First-principles data

An O atom (of a hydroxyl; neighbours Ga at 1.85 Å (which has 4 O), Zn at 2.04 Å (3 O); H at 0.984 Å; 0.98 Å from the defect) at interstitial H (charge -1; as a hydroxyl; nearest metals Ga at 2.3 Å, Zn at 2.6 Å, Ga at 2.7 Å, Ga at 3.0 Å and In at 3.6 Å) in a-InGaZnO4 at a low density of 5.24 g/cm³ was studied in HSE06 on r2SCAN geometries (remark: such values missed their lab check; a learned potential made the glass; metals trap two of the electrons, and in HSE06 such forms are almost never as stable as charge +1), where its electric quadrupole coupling constant C_Q of the O-17 nucleus equals 7.39 MHz and its η (EFG) equals 0.47.